amorphous In-Ga-Zn oxide (In:Ga:Zn = 1:1:2), In atom (bonded to 5 O; 3.06 Å from the defect) at interstitial H (charge +1; as a hydroxyl; nearest metals Ga at 2.3 Å, Zn at 2.4 Å, Zn at 2.5 Å, Zn at 2.6 Å and In at 3.1 Å); r²SCAN (remark: such values missed their lab check, which had only other elements; a learned potential made the glass); quadrupole coupling C_Q of ¹¹⁵In: -204 MHz; field-gradient asymmetry η: 0.83
a-InGaZnO (In:Ga:Zn = 5:1:6), In atom (bonded to 6 O; 2.64 Å from the defect) at interstitial H (charge +1; as a hydroxyl; nearest metals In at 2.6 Å, In at 2.6 Å, In at 2.7 Å, In at 2.8 Å and Zn at 3.5 Å); LAK on r2SCAN geometries (remark: such values missed their lab check, which had only other elements; a learned potential made the glass; includes a lasting rearrangement of the glass); quadrupole coupling C_Q of ¹¹⁵In: -218 MHz
amorphous InGaZnO4 of low density (4.75 g/cm³), In atom (with a share of the trapped electrons; neighbours O at 2.12, 2.18 and 2.30 Å; nearest metal Ga at 3.04 Å; 1.62 Å from the defect) at an O vacancy (charge 0; the missing O was bonded to 3 In and 1 Ga; nearest metals In at 1.6 Å, In at 2.2 Å, In at 2.5 Å, Ga at 2.6 Å and Zn at 3.4 Å); LAK on r2SCAN geometries (remark: such values missed their lab check, which had only other elements; a learned potential made the glass); quadrupole coupling C_Q of ¹¹⁵In: -391 MHz; field-gradient asymmetry η: 0.72
amorphous In-Ga oxide (In:Ga = 1:1), In atom (bonded to 5 O; 3.25 Å from the defect) at an O vacancy holding one H (charge -1; as H on metal; the missing O was bonded to 3 In; nearest metals In at 1.7 Å, In at 1.9 Å, In at 2.4 Å, Ga at 3.4 Å and In at 3.4 Å); LAK on r2SCAN geometries (remark: such values missed their lab check, which had only other elements; a learned potential made the glass; metals trap two of the electrons, and in HSE06 such forms are almost never as stable as charge +1); quadrupole coupling C_Q of ¹¹⁵In: 159 MHz
a-InGaZnO (In:Ga:Zn = 3:1:2), In atom (with a share of the trapped electrons; neighbours O at 2.05, 2.14, 2.15 and 2.37 Å; nearest metal In at 2.82 Å; 5.1 Å from the defect) at interstitial H (charge -1; as a hydroxyl; nearest metals Zn at 2.3 Å, In at 2.4 Å, In at 2.7 Å, In at 2.8 Å and In at 3.0 Å); LAK on r2SCAN geometries (remark: such values missed their lab check, which had only other elements; a learned potential made the glass; metals trap two of the electrons, and in HSE06 such forms are almost never as stable as charge +1; includes a lasting rearrangement of the glass); quadrupole coupling C_Q of ¹¹⁵In: -357 MHz; field-gradient asymmetry η: 0.20
amorphous In-Ga-Zn oxide (In:Ga:Zn = 4:1:1), In atom (bonded to 6 O at 2.09 to 2.35 Å), defect-free, quenched sample 3; r2SCAN with semicore states (remark: such values missed their lab check, which had only other elements; a learned potential made the glass); quadrupole coupling C_Q of ¹¹⁵In: -271 MHz
amorphous In-Zn mixed oxide with a molar In-to-Zn ratio of 5:1, In atom (bonded to 5 O; 3.29 Å from the defect) at an O vacancy (charge 0; the missing O was bonded to 3 In and 1 Zn; nearest metals In at 1.8 Å, Zn at 2.4 Å, In at 2.6 Å, In at 2.7 Å and In at 3.0 Å); r²SCAN (remark: such values missed their lab check, which had only other elements; a learned potential made the glass; it may ionize in a larger cell); quadrupole coupling C_Q of ¹¹⁵In: 202 MHz; field-gradient asymmetry η: 0.79
amorphous In₂O₃, In atom (bonded to 6 O at 2.13 to 2.29 Å), non-defective cell, melt-quench realization 1; HSE06 on r2SCAN geometries (remark: such values missed their lab check, which had only other elements; a learned potential made the glass); quadrupole coupling C_Q of ¹¹⁵In: 162 MHz